r2SCAN+rVV10 run on CsTl3Po2 (space group Immm) finished: electrons per atom (filled shells, Cs 5p) = 5.9, band centre from the valence band top (filled shells, Cs 5p) = -9.48 eV, electrons per atom (filled shells, Tl 6s) = 1.8, band centre from the valence band top (filled shells, Tl 6s) = -5.67 eV, electrons per atom (filled shells, Tl 6p) = 1.2, band centre from the valence band top (filled shells, Tl 6p) = -3.24 eV
DFT (r2SCAN) run on Y2Pd3PtIn2 (space group P3m1) finished: electrons per atom (filled shells, Y 4d) = 1.9, band centre from the Fermi level (filled shells, Y 4d) = -2.57 eV, electrons per atom (filled shells, Pd 4d) = 9.3, band centre from the Fermi level (filled shells, Pd 4d) = -3.16 eV, electrons per atom (filled shells, Pt 5d) = 9.0, band centre from the Fermi level (filled shells, Pt 5d) = -3.30 eV
DFT (r2SCAN) run on ScNiSn (space group Pnma) finished: electrons per atom (filled shells, Sn 5p) = 3.3, band centre from the Fermi level (filled shells, Sn 5p) = -3.01 eV
DFT (r2SCAN) run on Sc6Rh5In (space group Immm) finished: electrons per atom (filled shells, In 5p) = 2.6, band centre from the Fermi level (filled shells, In 5p) = -2.69 eV
DFT (r2SCAN) run on MoFeNiPt (space group I-4m2) finished: electrons per atom (filled shells, Mo 4d) = 5.4, band centre from the Fermi level (filled shells, Mo 4d) = -3.16 eV, electrons per atom (filled shells, Fe 3d) = 6.6, band centre from the Fermi level (filled shells, Fe 3d) = -3.21 eV, electrons per atom (filled shells, Ni 3d) = 8.8, band centre from the Fermi level (filled shells, Ni 3d) = -2.34 eV
r2SCAN+rVV10 run on ordered Cs1.5Na0.5Sb (space group C2/c) finished: electrons per atom (filled shells, Cs 5p) = 6.0, band centre from the valence band top (filled shells, Cs 5p) = -10.11 eV, electrons per atom (filled shells, Sb 5s) = 1.8, band centre from the valence band top (filled shells, Sb 5s) = -8.11 eV, electrons per atom (filled shells, Sb 5p) = 4.3, band centre from the valence band top (filled shells, Sb 5p) = -1.29 eV
DFT (r2SCAN) run on ZrNb3Ir6 (space group P2_1/m) finished: electrons per atom (filled shells, Zr 4d) = 3.0, band centre from the Fermi level (filled shells, Zr 4d) = -3.21 eV, electrons per atom (filled shells, Nb 4d) = 4.1, band centre from the Fermi level (filled shells, Nb 4d) = -2.95 eV, electrons per atom (filled shells, Ir 5d) = 7.9, band centre from the Fermi level (filled shells, Ir 5d) = -3.29 eV
DFT (r2SCAN) run on TlCuSn2S4 (space group Cmcm) finished: electrons per atom (filled shells, Tl 6s) = 1.9, band centre from the Fermi level (filled shells, Tl 6s) = -4.97 eV, electrons per atom (filled shells, Tl 6p) = 0.9, electrons per atom (filled shells, Cu 3d) = 9.7, band centre from the Fermi level (filled shells, Cu 3d) = -2.28 eV, electrons per atom (filled shells, Sn 5s) = 1.6